{"formula": "amorphous In-Ga oxide (In:Ga = 3:1)", "case": "O atom (bonded to 3 In; 3.39 Å from the defect) at interstitial H (charge -1; as H on metal; nearest metals In at 1.9 Å, In at 2.0 Å, Ga at 3.0 Å, In at 3.1 Å and In at 3.4 Å)", "xc": "r2SCAN", "remark": "not checked against measurements; a learned potential made the glass; usually not the lowest form at this charge; includes a lasting rearrangement of the glass; without the cell's charged background, about 0.2 eV higher per unit of positive charge; with the core hole its sign may differ", "initial-state O 1s binding-energy shift (relative to its element's mean in the defect-free film) [eV]": -0.59, "initial-state O 1s binding-energy shift (relative to the same atom without the defect) [eV]": -0.06}
{"formula": "gas-phase reaction GaMe2(OMe) → GaMe2 + OMe", "xc": "PBE0-D3(BJ)", "remark": "not checked against measurements", "bond dissociation enthalpy at 298 K [kJ/mol]": 376.0, "reaction entropy at 298 K and 1 bar [J/(mol K)]": 164}
{"formula": "decomposition of adsorbed SiClOC(CH₃)(CHC(CH₃)(O)) to adsorbed acetylacetonate and adsorbed SiCl on the silicon-terminated (011) surface of IrSi (indexed with b < a < c)", "case": "acac: acetylacetonate", "xc": "RPBE//rev-vdW-DF2", "activation barrier from the adsorbed reactant [eV]": 0.97}
{"formula": "EtSH adsorbed on Si0.5Ge0.5(100), with OH on each dimer's Si and H on its Ge, on alternate sides of the row", "case": "molecular adsorption, coverage 0.82 nm⁻²", "xc": "r²SCAN+rVV10", "remark": "one random arrangement of the alloy", "deformation energy of the surface [eV]": 0.15, "deformation energy of the adsorbate [eV]": 0.01, "interaction energy of the deformed adsorbate and surface [eV]": -0.74, "nonlocal dispersion term of the adsorption energy [eV]": -0.24}
{"formula": "OH-terminated α-cristobalite SiO₂(101) bearing 4.9 single Si–OH groups per square nanometer", "case": "Hf atom (in C2H8GaHfO3; bonded to 3 O, and to 2 O of the surface) of the adsorbed product of the step Hf-O-H* + GaMe3 → Hf-O-GaMe2* + CH4 (earlier: HfCl4 binds at O-H and loses Cl as HCl, then H2O replaces the grafted group's Cl with OH, releasing HCl (three times)), coverage 0.61 × 10¹⁴ cm⁻²", "xc": "r²SCAN ΔSCF on r²SCAN+rVV10 geometries", "remark": "not checked against measurements; the product may have lower forms; less sure for a transition metal in a compound", "core-level Hf 4f7/2 binding-energy shift (relative to Hf bonded to 4 Cl in gaseous HfCl4) [eV]": -1.64, "initial-state part of the Hf 4f7/2 shift (relative to Hf bonded to 4 Cl in gaseous HfCl4) [eV]": -1.32, "final-state (screening) part of the Hf 4f7/2 shift (relative to Hf bonded to 4 Cl in gaseous HfCl4) [eV]": -0.32}
{"formula": "S + Ca system (two neutral atoms in free space)", "case": "lowest state found, head-on (180° c.m. scattering), c.m. energies", "xc": "scalar-relativistic ωB97M-V", "remark": "not checked against measurements", "distance of closest approach (at 1 eV) [Å]": 1.758, "distance of closest approach (at 3 eV) [Å]": 1.680, "distance of closest approach (at 10 eV) [Å]": 1.504, "distance of closest approach (at 30 eV) [Å]": 1.232, "distance of closest approach (at 100 eV) [Å]": 0.955, "distance of closest approach (at 300 eV) [Å]": 0.701}
{"formula": "detachment of the CH₂CHCHCHCHCH ring from Ru(cyclo[CH₂CHCHCHCHCH])(C₆H₆)* on Ru(101̄1), with the ring and Ru(C₆H₆) both remaining adsorbed", "xc": "harmonic transition-state theory on rev-vdW-DF2", "remark": "this method missed its lab check on barriers", "log10 of the forward rate constant in s⁻¹ (200 °C)": 10.5, "log10 of the forward rate constant in s⁻¹ (300 °C)": 11.0, "log10 of the forward rate constant in s⁻¹ (400 °C)": 11.3, "log10 of the backward rate constant in s⁻¹ (300 °C, per site at unit coverages)": 8.8}
{"formula": "diamond cubic Si", "sg": "Fd-3m", "case": "Zn on Si's site next to interstitial Cu, charge +1, spin 1, about C3v symmetry, nucleus: Si with 1 Zn at 2.27 Å and 3 Si at 2.33 Å, 4.11 Å from the atom with the most spin", "xc": "PBEsol on HSE06 geometries", "remark": "the ground state is unsure; probably depends on the cell's size; the isotropic part lacks core polarization", "isotropic ²⁹Si hyperfine coupling a [MHz]": 2.58, "axial ²⁹Si hyperfine coupling b (A∥ = a + 2b) [MHz]": 0.82}